Q: What does GGA-PBEsol give for Hf6Mn3NiIr2 (Immm)?
A: The Hf2MnIr–Hf2MnNi mixing energy (Fm-3m endmembers as reference) is 11.89 meV per atom, the VRH Poisson's ratio is 0.321, the polycrystalline longitudinal elastic wave velocity vl is 4.524 km s⁻¹, the vt (polycrystal) is 2.325 km s⁻¹ and the elastic-constant Debye temperature TD is 308.6 K.